First-principles data

1. Ge7Si (Pm): DFT (r2SCAN) net spin moment 0.00 Bohr magnetons per atom
2. NaScTi2O6 (P2_1/m): PBE0 optical dielectric constant 3.50, lowest Γ-point optical vibrational wavenumber 111 cm⁻¹, maximum zone-center phonon frequency with LO-TO splitting 864 cm⁻¹
3. TlCuTiS3 (Cmcm): hybrid DFT (HSE06) calculated E_g^dir 0.57 eV
4. Pr2IBrCl4 (Pm): r2SCAN+rVV10 (remark: 4f levels left out) calculated band-gap energy 3.82 eV
5. Cs2LiTaO4 (Cmc2_1): hybrid DFT (HSE06) calculated E_g^dir 5.69 eV
6. phosphorus trifluoride(001) surface (Pnma): r2SCAN+rVV10 IP 7.66 eV
7. Al9O12(NO2)F2 (P1): r2SCAN+rVV10 E_f -3.07 eV per atom
8. Ba3Pd2S (Cmmm), spin-orbit: if heavy: anisotropic Eliashberg theory in r2SCAN anisotropic Eliashberg Tc with the r2SCAN functional (incl. SOC correction, if any) 0.0 K
9. zirconium silicon sulfide (P4/nmm), spin-orbit: if heavy: DFT (r2SCAN) phonon-limited resistivity at 300 K along the most conductive direction (r2SCAN, with any spin-orbit correction) 13.76 micro-ohm cm, resistivity along the most resistive direction divided by that along the least resistive (r²SCAN, any spin-orbit correction included) 7.41, Ziman resistivity ρ_e-ph at T = 77 K 1.42 micro-ohm cm, (1/ρ)(dρ/dT) of the phonon-limited resistivity at 300 K in r2SCAN with any SOC correction 0.418 % per K, Drude relaxation time at 300 K (r2SCAN, with any spin-orbit correction) 39.8 fs, unscreened plasma frequency (r2SCAN, spin-orbit corrected where applicable) 2.52 eV
10. ErCoB2 (Pnma): DFT (r2SCAN) V/N 11.1 Å³ per atom
11. AuScS2 (R-3m): r2SCAN+rVV10 calculated band-gap energy 1.30 eV
12. CuAlGeSiN4 (Pc): DFT (r2SCAN) optical dielectric constant 5.36